First-principles data

With r2SCAN+rVV10, we obtain for Cu2Mg11S12 [P-3m1, #164] (partner: Ag(001)) a work of adhesion to Ag(001) (r2SCAN+rVV10) of 1.66 J m-2, a r2SCAN+rVV10 wetting ratio with Ag(001) of 0.65 and a r2SCAN+rVV10 interfacial energy with Ag(001) of 0.54 J m-2.